Simulation summary

According to RPBE//rev-vdW-DF2, cyclo[CH(SiH)CHCHCHCH]* -> (Cp)* + SiH* on Si-terminated Mo₃Si(110) (remark: not checked against measurements) has a reaction energy for separately adsorbed reactants and products of 0.15 eV. According to r2SCAN+rVV10, atomic Cl adsorbed on α-cristobalite SiO2(101) with 4.9 OCH3 per nm² (coverage 0.61 per nm², reacted: CH3Cl (with CH3 from the surface, unbound)) (remark: not checked against measurements; other products may be lower) has a reactive chemisorption energy, gas-phase reference (negative = exothermic) of -0.95 eV. At the r2SCAN+rVV10 level, the band of the symmetric Si-Cl stretch of Cl bonded to Si (mixed with the motion of the slab's own bonds; Si-Si stretch of Si bonded to three Cl and Si; one mode per cell) at the reacting site after the step Si-H* + SiCl4 → Si-SiCl3* + HCl on dimerized Si(100) slab (2×1 reconstruction, one terminal H per dimer atom) (slab model with a cell area of 1.2 nm²) (remark: the product may have lower forms) shows a mean bond length ⟨r⟩ of the stretching bonds of 2.048 Å and a Cartesian harmonic force constant k coupling the two atoms along their bond of 14.5 eV/Å². According to a mean-field microkinetic model on r2SCAN+rVV10//rev-vdW-DF2 (worse than guessing on published processes), thermal ALD of Ru on Ru(0001) from RuOF4, then CH3CH2I, then H2 (doses: 10 Pa for 2 s then 100 Pa for 10 s then 100 Pa for 10 s, with 5 s purges) (remark: this model missed its lab check; the window has gaps; near this end, the outcome rests on a by-product's vapour pressure, which is very unsure; near this end, the cycles swing, perhaps falsely, and their mean is taken) has a minimum temperature of the ALD window, scanned from 50 to 400 °C of 175 °C. At the ωB97M-V/SMD//B3LYP-D4 with 12 explicit outer waters level, [Mn(NH₃)₄(H₂O)₂]²⁺(aq) (high-spin octahedral, S = 5/2) shows a combined IAO charge of all outer-sphere H2O molecules of 0.29 e. According to LDA, SrTiO₃ perovskite with 1 Mg on Ti sites and 1 oxygen vacancy per 8 f.u. (most stable configuration found, fully relaxed, Pm symmetry, pseudocubic a ≤ b ≤ c, clamped single-domain values at 0 K) (remark: the same calculation in r2SCAN+rVV10 missed its lab check; functionals disagree over twofold along one direction; the cell is polar, so this may be a frozen ferroelectric's response; omits the quantum motion that keeps real SrTiO3 non-polar) has a smallest principal component of the static permittivity tensor of 134, a second-largest eigenvalue of the total (electronic + ionic) dielectric tensor of 146 and a largest principal zero-frequency dielectric constant of 164. At the r2SCAN+rVV10 level, a freestanding Hf₀.₅Zr₀.₅O₂ membrane with (100) faces and 8 cation layers, derived from the tetragonal P42/nmc polymorph (indices in the a, b, c = 3.6, 3.6, 5.2 Å setting, Hf/Zr alternating plane by plane, after adsorption of 2 H₂O per side per 37 Å² cell) (remark: not checked against measurements; sensitive to the arrangement of H) shows a magnitude of the vacuum-level step across the film of 0.00 eV. At the r2SCAN ΔSCF on r2SCAN+rVV10 geometries level, a surface Al atom (bonded to 5 O; 1.2 Å below the adsorbate-free surface's top heavy atom) beside reacted SiI4 (split into I3Si (on Al and O) and I (on Al)) on clean α-Al₂O₃(0001) surface (adsorbate coverage of 0.73 per nm²) (remark: its lab check passed, but had no case like this; other products may be lower) shows a XPS chemical shift of Al 2p3/2 from the substrate component of -0.18 eV, an Al 2p3/2 BE shift from the substrate line (initial-state part only) of -0.25 eV and a core-hole screening contribution to the Al 2p3/2 BE shift relative to the substrate signal of 0.07 eV. According to transition-state theory on HSE06-D3(BJ)//r2SCAN+rVV10, the reaction N-[C3H7Cl2Si]* + HfCl4 → N-HfCl3* + [C3H7Cl2Si]Cl at a full inhibitor layer of trichloro(propyl)silane (bound by Si(nPr)Cl3 + H* → SiC3H7Cl2* + HCl; 2.6 per nm²) on a-Si₃N₄ with 4.3 NH₂/nm² and 4.3 NH/nm² (surface cell area 1.16 nm², p = 10 Pa) (remark: not checked against measurements; a higher saddle may lie on the way; its edge-sharing tetrahedra may be unusually reactive; one patch of a glass that a learned potential made; the slab has a lower form; with estimated vibrations) has a log10 of the net rate per site in s⁻¹ at 150 °C, for this reaction in the absence of competing ones of -27.3, a log10 of the net rate per site in s⁻¹ at 250 °C, for this reaction in the absence of competing ones of -22.5 and a log10 of the net rate per site in s⁻¹ at 350 °C, for this reaction in the absence of competing ones of -19.1. At the HSE06-D3(BJ)//r2SCAN+rVV10 level, the etch step *Hf + *OH + HCl(g) + H2O(g) → *Hf-Cl + H2O(g) + H2O(g) (HCl turning OH into H2O, with H2O as the proton's relay) on hydroxylated m-HfO₂(1̄11) with 2.3 terminal and 2.3 bridging OH/nm² (in-plane supercell area: 1.31 nm2) (remark: not checked against measurements; a better way to the gas may need less; no saddle was found; the barrier from the intact adsorbed state is unknown) shows a largest cumulative energy rise from any state to a later one on the reaction and desorption pathway of 2.48 eV. At the optB88-vdW//rev-vdW-DF2 level, the reaction MoOCl₄* + B* → MoOCl₃* + BCl* on Mo(110) precovered with 23.2 B per nm² (periodic surface cell of 1.12 square nanometres) (remark: this method puts whole depositions too far uphill; an adsorbed state may be short-lived) shows a reaction energy for separately adsorbed reactants and products of -1.47 eV. According to RPBE, O at the coincidence interface of Rh(111) with Ta-terminated WC-type TaN(0001) (one solute atom per 1.00 nm², matched at 16:13 surface cells, rotated by 13.9°, TaN strained by 1.5% and 1.5%) (remark: not checked against measurements; an idealized interface, with no sites tried inside the TaN) has a ΔE_seg for the lowest-energy segregation site, bulk Rh interstitial reference (negative = attractive) of -3.54 eV.